Calculated properties

compound	case	theory	remark	result
amorphous Ga-Zn oxide (Ga:Zn = 5:1)	O atom (bonded to 3 Ga and 1 Zn; 3.95 Å from the defect) at an O vacancy (charge 0; the missing O was bonded to 3 Ga; nearest metals Ga at 1.5 Å, Ga at 1.6 Å, Ga at 2.3 Å, Ga at 3.4 Å and Ga at 3.4 Å)	HSE06 on r²SCAN geometries	such values missed their lab check; a learned potential made the glass	oxygen-17 quadrupolar coupling C_Q 3.69 MHz
amorphous In-Ga-Zn-O (In:Ga:Zn = 1:2:1)	O atom (bonded to 1 In, 2 Ga and 1 Zn; 2.75 Å from the defect) at interstitial H (charge -1; as H on metal; nearest metals In at 1.7 Å, Ga at 2.5 Å, Ga at 3.1 Å, Ga at 3.1 Å and In at 3.2 Å)	r2SCAN	such values missed their lab check; a learned potential made the glass; usually not the lowest form at this charge	oxygen-17 quadrupolar coupling C_Q 4.73 MHz; quadrupolar asymmetry 0.46
amorphous In-Ga-Zn-O (In:Ga:Zn = 1:4:1)	O atom (bonded to 1 In and 2 Ga; 2.98 Å from the defect) at an O vacancy holding one H (charge +1; as H on metal; the missing O was bonded to 1 In, 1 Ga and 1 Zn; nearest metals Ga at 1.9 Å, In at 2.2 Å, Zn at 2.2 Å, Ga at 3.4 Å and Ga at 3.6 Å)	r2SCAN	such values missed their lab check; a learned potential made the glass	oxygen-17 quadrupolar coupling C_Q 5.27 MHz; quadrupolar asymmetry 0.75
amorphous Ga2O3	O atom (bonded to 3 Ga; 2.62 Å from the defect) at an O vacancy holding two H (charge 0; as two H on metals; the missing O was bonded to 3 Ga; nearest metals Ga at 1.8 Å, Ga at 1.9 Å, Ga at 2.0 Å, Ga at 2.8 Å and Ga at 3.2 Å)	LAK on r²SCAN geometries	such values missed their lab check; a learned potential made the glass	oxygen-17 quadrupolar coupling C_Q 4.97 MHz
a-In-Zn-O (cation ratio In:Zn = 2:1)	O atom (bonded to 1 In and 3 Zn at 2.01 to 2.11 Å), quenched structure 6, no defects	r2SCAN	such values missed their lab check; a learned potential made the glass	oxygen-17 quadrupolar coupling C_Q -3.06 MHz; quadrupolar asymmetry 0.31
amorphous In-Ga-Zn oxide (In:Ga:Zn = 2:3:1)	O atom (bonded to 1 In, 1 Ga and 1 Zn; 2.74 Å from the defect) at interstitial H (charge -1; as H on metal; nearest metals Zn at 1.6 Å, Zn at 1.8 Å, In at 2.6 Å, Ga at 3.1 Å and Ga at 3.4 Å)	LAK on r²SCAN geometries	such values missed their lab check; a learned potential made the glass; usually not the lowest form at this charge; includes a lasting rearrangement of the glass	oxygen-17 quadrupolar coupling C_Q 5.08 MHz
amorphous In-Ga-Zn-O (In:Ga:Zn = 2:1:2)	O atom (bonded to 3 In and 1 Ga; 3.67 Å from the defect) at an O vacancy with one H 2.1 Å away (charge -1; as H on metal; the missing O was bonded to 3 In and 1 Zn; the metals nearest to the vacant site are Zn at 1.7 Å, In at 1.7 Å, In at 2.1 Å, In at 2.6 Å and Zn at 3.6 Å)	LAK on r²SCAN geometries	such values missed their lab check; a learned potential made the glass; it may ionize in a larger cell; metals trap two of the electrons, and in HSE06 such forms are almost never as stable as charge +1	oxygen-17 quadrupolar coupling C_Q -1.77 MHz
a-Ga-Zn-O (cation ratio Ga:Zn = 1:1)	O atom (bonded to 2 Ga and 2 Zn at 1.83 to 2.33 Å), quenched structure 6, no defects	HSE06 on r²SCAN geometries	such values missed their lab check; a learned potential made the glass; the sign means little, as η is near 1	oxygen-17 quadrupolar coupling C_Q -3.11 MHz